Formula, Symmetry, Method, Stiffness matrix element C44 [GPa], νH, "Speed of sound (longitudinal, polycrystalline) [km/s]", Transverse sound velocity vt of the polycrystalline aggregate [km/s], Debye temperature from elastic constants [K]
magnesium mercury zinc telluride (MgHg2Zn3Te6), P3m1, PET-OMAD-S+D3(BJ) (machine-learned potential), 11.04, 0.366, 3.203, 1.470, 159.0